DFT results

- Ru3Pt2Ni in P3m1, (11-20) face, 6.8 Å film: HISS (remark: doubtful: it includes the strain energy of another functional's geometry) surface energy σ 2.75 J/m²